Calculated properties

[r²SCAN] trigonal Pd2NiTe6 (space group No. 162): DOS within ~0.4 eV of EF = 0.466 states/eV per atom
[PBEsol] A15 Nb3Au, chromium atom occupying a niobium lattice site, 1 out of 24: DOS within ~0.4 eV of EF = 1.139 states/eV per atom, spin polarisation near the Fermi level = 0.02 %, total spin moment per cell = 2.536 μ_B, largest local spin magnetic moment μ_spin = 1.815 μ_B
[rev-vdW-DF2] VCr5Pd2 (space group P-4m2) (remark: doubtful: this method may have relaxed the cell to another structure than the given one): DOS within ~0.4 eV of EF = 1.270 states/eV per atom, ΔH_mix relative to V3Pd (Pm-3n) and Cr3Pd (Pm-3n) = -4.065 meV/atom
[vdW-DF] monoclinic Sc3ZrO (space group No. 8), neutral vacant oxygen site (next to 5 Sc and 1 Zr), 30 atoms per supercell: DOS within ~0.4 eV of EF = 1.170 states/eV per atom
[HSE06] monoclinic CaY2HfAs4 (space group No. 10), tantalum atom occupying a hafnium lattice site, 1 out of 4: DOS within ~0.4 eV of EF = 0.129 states/eV per atom
[rVV10] orthorhombic CrRh2Ni5 (space group No. 55), neutral vacant nickel site (site 3 of 3), 32 atoms per supercell: DOS within ~0.4 eV of EF = 1.519 states/eV per atom, spin polarisation near the Fermi level = -19.05 %, largest local spin magnetic moment μ_spin = 1.165 μ_B
[SCAN+rVV10] LaYCo2 (space group C2): DOS within ~0.4 eV of EF = 1.107 states/eV per atom
[PBEsol] tetragonal Ir4Pt5 (space group No. 139), neutral vacant platinum site (next to 4 Ir and 8 Pt), 27 atoms per supercell: DOS within ~0.4 eV of EF = 1.296 states/eV per atom
[r2SCAN+SOC] orthorhombic NbTi5Si6 (space group No. 71): DOS within ~0.4 eV of EF = 0.546 states/eV per atom
[r2SCAN+SOC] cubic TiTaNbIr (space group No. 216), neutral vacant titanium site, 32 atoms per supercell: DOS within ~0.4 eV of EF = 0.776 states/eV per atom
[PBEsol] tetragonal RuPt14Pd (space group No. 123), neutral vacant platinum site (site 1 of 5), 32 atoms per supercell: DOS within ~0.4 eV of EF = 1.407 states/eV per atom
[PBEsol] trigonal Ga2AlN2P (space group No. 156), iron atom occupying a gallium lattice site (next to 4 N), 1 out of 8: DOS within ~0.4 eV of EF = 0.201 states/eV per atom, spin polarisation near the Fermi level = -63.04 %, total spin moment per cell = 4.274 μ_B, largest local spin magnetic moment μ_spin = 3.253 μ_B
[HSE12s] tetragonal PtAu2Zn (space group No. 99), magnesium atom occupying a zinc lattice site, 1 out of 8: DOS within ~0.4 eV of EF = 0.245 states/eV per atom
[r²SCAN] tetragonal NbPd2Al3 (space group No. 123), vanadium atom occupying a niobium lattice site, 1 out of 4: DOS within ~0.4 eV of EF = 0.362 states/eV per atom
[r²SCAN] tetragonal Ni2GaO4 (space group No. 141), platinum atom occupying a nickel lattice site, 1 out of 8: DOS within ~0.4 eV of EF = 0.309 states/eV per atom, spin polarisation near the Fermi level = 70.48 %, total spin moment per cell = 12 μ_B, largest local spin magnetic moment μ_spin = 1.609 μ_B
[HSE06] La2Cu2O5 (space group Pbam), In substituting for Cu, 1 in 8: DOS within ~0.4 eV of EF = 0.162 states/eV per atom
[MS-PBEl] trigonal Ta3NbW2C3 (space group No. 156): DOS within ~0.4 eV of EF = 0.355 states/eV per atom
[rVV10] Nb4InC2P (space group P-6m2): DOS within ~0.4 eV of EF = 0.434 states/eV per atom
[SOGGA] trigonal Ti6In2N (space group No. 164): DOS within ~0.4 eV of EF = 1.151 states/eV per atom
[optB88-vdW] cubic Cu3AsS4 (space group No. 215), zinc atom occupying an arsenic lattice site, 1 out of 8: DOS within ~0.4 eV of EF = 0.414 states/eV per atom
[BEEF-vdW] orthorhombic YSc4O (space group No. 63), tantalum atom occupying an yttrium lattice site, 1 out of 4: DOS within ~0.4 eV of EF = 1.084 states/eV per atom
[v2-sregTM] orthorhombic TaCoSi (space group No. 62): DOS within ~0.4 eV of EF = 0.431 states/eV per atom
[r²SCAN] InSnSb (space group P63mc): DOS within ~0.4 eV of EF = 0.385 states/eV per atom
[PBEsol] rhombohedral In3Se2S2 (space group No. 160), neutral indium self-interstitial, 28 atoms per supercell: DOS within ~0.4 eV of EF = 0.224 states/eV per atom
[SOGGA11] tetragonal Ti9InPd17 (space group No. 107): DOS within ~0.4 eV of EF = 0.591 states/eV per atom
[PBEsol] tetragonal NbRhPtPd (space group No. 119): DOS within ~0.4 eV of EF = 0.690 states/eV per atom, GH = 115.6 GPa, aggregate Young's modulus Y (VRH) = 302.5 GPa, C11 = 354.0 GPa, C12 = 217.3 GPa, C13 = 209.6 GPa
[LDA] Y6As2PTe3 (space group P-1), neutral Y vacancy (next to 2 As, 1 P and 3 Te), 36-atom cell: DOS within ~0.4 eV of EF = 0.320 states/eV per atom
[PBEsol] tetragonal TaMoN (space group No. 129), lithium atom occupying a molybdenum lattice site, x_Li = 25%: DOS within ~0.4 eV of EF = 0.418 states/eV per atom
[HISS] Sc5Co2Au (space group Fmmm): DOS within ~0.4 eV of EF = 0.589 states/eV per atom
[r2SCAN+D3(BJ)-ATM] Hf2CSi (space group P63/mmc), Ga substituting for Si, 1 in 8: DOS within ~0.4 eV of EF = 0.325 states/eV per atom
[r²SCAN] orthorhombic nickel monosilicide (space group No. 59), manganese atom occupying a silicon lattice site, 1 out of 16: DOS within ~0.4 eV of EF = 0.234 states/eV per atom, spin polarisation near the Fermi level = -5.24 %, total spin moment per cell = 4.493 μ_B, largest local spin magnetic moment μ_spin = 3.767 μ_B
[r²SCAN] Ca2ZnSn (space group P4/mmm): DOS within ~0.4 eV of EF = 0.379 states/eV per atom